DFT results

At the DFT (r2SCAN) level, W5AlN6 (space group #156) shows a cell parameter a of 2.936 Å, a c-axis length of 18.48 Å, a D_calc of 12.40 g/cm^3 and an average nearest-neighbor distance of 1.946 Å.
In experiments on WB (I41/amd), a = 3.115, c = 16.92 Å (α-MoB type, tetragonal) and the density is 15.2 g/cm³ (298 K). According to DFT (r2SCAN), MoB-type WB has a cell parameter a of 3.133 Å, a c-axis length of 16.90 Å, a D_calc of 15.59 g/cm^3, an average nearest-neighbor distance of 2.103 Å, a shortest W nearest-neighbour distance of 2.320 Å and a maximum first-shell W–neighbour separation r_max of 2.484 Å.
At the DFT (r2SCAN) level, LaLi3Al2 (space group P6/mmm) (+1% uniaxial strain along [11-20]) shows a cell parameter a of 5.419 Å, a c-axis length of 4.812 Å, a D_calc of 2.834 g/cm^3, an average nearest-neighbor distance of 2.814 Å, a shortest Al nearest-neighbour distance of 2.802 Å and a maximum first-shell Al–neighbour separation r_max of 3.316 Å.
At the DFT (r2SCAN) level, Nb2RuCo3Si4 (space group #115) (at 15 gigapascals) shows a cell parameter a of 3.749 Å, a c-axis length of 8.813 Å, a D_calc of 7.722 g/cm^3, an average nearest-neighbor distance of 2.284 Å and a mean distance between the Co site and its first-shell neighbors of 2.401 Å.
At the HSE06+D3 level, ordered ZrS0.2Se1.8 (space group #156) (at 1.5 gigapascals) shows a cell parameter a of 3.732 Å, a c-axis length of 30.18 Å, a D_calc of 5.468 g/cm^3, an average nearest-neighbor distance of 2.655 Å, a shortest Se nearest-neighbour distance of 2.669 Å and a maximum first-shell Se–neighbour separation r_max of 2.683 Å.
At the DFT (r2SCAN) level, Ta8Nb2Pd (space group #12) shows a cell parameter a of 16.66 Å, a b of 3.317 Å, a c-axis length of 7.317 Å, a D_calc of 14.81 g/cm^3, an average nearest-neighbor distance of 2.836 Å and a β (conventional cell) of 105.2 degrees.
Experiment gives SrZrO3 (perovskite, Pnma) a = 4.1 Å (on the paper's own axes). Experiment gives unstrained SrZrO3 (perovskite, Pnma) a density of 5.458 g/cm³ (from unit-cell volume). According to hybrid DFT (HSE06), orthorhombic perovskite SrZrO3 (space group #62) ((100) in-plane biaxial strain of +3%) has a cell parameter a of 5.696 Å, a b of 8.437 Å, a c-axis length of 5.952 Å, a D_calc of 5.268 g/cm^3, an average nearest-neighbor distance of 2.203 Å and a shortest Sr nearest-neighbour distance of 2.586 Å.
According to DFT (r2SCAN), Mg3GaSn4 (space group #47) has a cell parameter a of 4.311 Å, a b of 4.501 Å, a c-axis length of 9.570 Å, a D_calc of 5.522 g/cm^3 and an average nearest-neighbor distance of 3.117 Å.